First-principles data

Experimentally, TiO2 (P42/mnm) has a size of the birefringence of 0.287 (rutile, visible) and a refractive index of 2.9 (rutile, larger of the two principal indices). Calculations on rutile TiO2 with r2SCANh, of the electrons alone, at long wavelengths yield a linear birefringence of 0.215 and a real part of the refractive index of 2.520.

With r2SCAN+rVV10, we obtain for Cd2AsBr (space group I-42d) an energy of the next band above the CBM at the same k-point, relative to the CBM of 2.18 eV, a smallest energy separation to the next band among states near the valence band maximum of 0.00 eV, a hole effective mass in the lightest direction of 1.05 mₑ, a maximum eigenvalue of the hole effective-mass tensor of 1.06 mₑ, an absolute VBM offset between spin channels of 0.00 eV and a splitting between the top two valence bands at the VBM of 0.18 eV.

Calculations on SnCdRbCsTe4 (space group Fdd2, #43) with DFT-HSE06 yield a calculated band-gap energy of 1.61 eV.

With HSE06 with independent particles, at long wavelengths, we obtain for CuAlGeSiAs4 (space group I-4) (wavelength: 193) an independent-particle refractive index n(λ → ∞) from the HSE06 band structure of 3.31 and a static-limit birefringence Δn(0) at the HSE06 independent-particle level of 0.010.